Calculated properties

amorphous InGaZnO4 with a low mass density of 4.75 g cm⁻³, O atom (bonded to 2 In and 1 Zn at 2.06 to 2.09 Å), defect-free, quenched sample 4 by HSE06 on r2SCAN geometries (remark: such values missed their lab check; a learned potential made the glass) => C_Q(¹⁷O) 6.60 MHz